{"formula": "cubic Cu", "sg": "Fm3̄m", "case": "(100) biaxial tension, equal in-plane strains, zero out-of-plane normal stress", "xc": "DFT (PBEsol)", "mean in-plane Cauchy stress at a biaxial strain of 0.8% [GPa]": 1.07, "mean in-plane Cauchy stress at a biaxial strain of 2% [GPa]": 2.33, "mean in-plane Cauchy stress at a biaxial strain of 4% [GPa]": 3.53, "mean in-plane Cauchy stress at a biaxial strain of 5% [GPa]": 3.73, "mean in-plane Cauchy stress at a biaxial strain of 6% [GPa]": 3.63, "mean in-plane Cauchy stress at a biaxial strain of 8% [GPa]": 2.79}
{"formula": "a-InZnO (In:Zn = 1:5)", "case": "Zn atom (bonded to 5 O at 2.01 to 2.15 Å), undefected host, quenched structure no. 2", "xc": "LAK on r2SCAN geometries", "remark": "such values missed their lab check; a learned potential made the glass", "⁶⁷Zn C_Q [MHz]": 16.6}
{"formula": "tetragonal Nb₅Cu₄Si₄", "sg": "I4/m", "case": "geometry optimized at the r²SCAN level", "xc": "DFT (PBEsol)", "(ρ₀λ)_a, constant mean free path [×10⁻¹⁶ Ω m²]": 30.7, "ρ₀λ product along c (constant mean free path approximation) [×10⁻¹⁶ Ω m²]": 23.1, "resistivity-mean free path product ρλ in the constant-λ approximation (from the orientationally averaged conductivity) [×10⁻¹⁶ Ω m²]": 27.7}
{"formula": "substitutional Sb on the Mo site in freestanding 2H-MoSe₂ monolayer", "xc": "rev-vdW-DF2", "remark": "such values missed their lab check", "(-/2-) charge transition level above the VBM [eV]": 1.97, "(-/2-) charge transition level below the CBM [eV]": -0.48, "vacuum-referenced (-1/-2) charge transition level [eV]": -3.56}
{"formula": "orthorhombic HfO₂", "sg": "Pca2₁", "case": "V_Hf center, charge -3, spin 1/2, about C1 symmetry, nucleus: Hf with 7 O at 2.00 to 2.27 Å, 2.12 Å from the atom with the most spin", "xc": "r2SCAN on HSE06 geometries", "remark": "this charge is never the stable one; the electron may be partly the host's own", "N↑ − N↓ in the atom's Voronoi cell [electrons]": -0.010}
{"formula": "gas-phase reaction Mo(cyclo[CH2CHCHCHCHCHCH])(CO)2 + B(OH)(OSiH3)2 → MoH(cyclo[CH2CHCHCHCHCHCH])(OB(OSiH3)2)(CO)2", "case": "second reactant: a molecular model of boron's hydroxyl; surface modeled: silica", "xc": "ωB97X-D3(BJ)", "ΔS‡(298 K, 1 bar) relative to separated reactants on the singlet surface [J/(mol K)]": -195.1, "ZPE contribution to ΔH‡ relative to the separated reactants on the singlet surface [kJ mol⁻¹]": -9.1}
{"formula": "the gas-phase dissociative electron attachment e⁻ + SnF4(PH3) → SnF3(PH3) + F⁻", "xc": "B2GP-PLYP-D3(BJ)//ωB97X-D3(BJ)", "remark": "not checked against measurements", "thermochemical onset at 0 K [eV]": 1.33}
{"formula": "P21/c Hf₀.₅Zr₀.₅O₂ co-doped with 6.25% Y and 3.12% Ti on the cation sublattice, charge-compensated by vacancies on 1.56% of O sites", "case": "fully relaxed, single Zr₁₅Hf₁₄Y₂TiO₆₃ SQS", "xc": "r2SCAN+rVV10", "remark": "not checked against measurements", "direction-averaged optical permittivity": 4.70}